compound	case	functional	remark	log10(R_Ru(0001)/R_HfO2) for uptake at 150 °C	log10(R_Ru(0001)/R_HfO2) for uptake at 250 °C	log10(R_Ru(0001)/R_HfO2) for uptake at 350 °C
clean Ru(0001) compared with amorphous HfO2 with an OH density of 6.7 nm⁻²	initial uptake of HfCl4 after the inhibitor iodoethane (100 Pa; a layer with a one-molecule gap in each cell wherever it stays), P_prec = 10 Pa	transition-state theory on rev-vdW-DF2//r2SCAN+rVV10 (no better than guessing on published processes)	this method missed its lab check on sticking probabilities; first steps on ideal surfaces, not a film's selectivity; one patch of a glass that a learned potential made; this approach missed its lab check on selectivity; uptake on HfO2 may be too high; uptake on Ru(0001) may be too high	0.0	0.0	0.0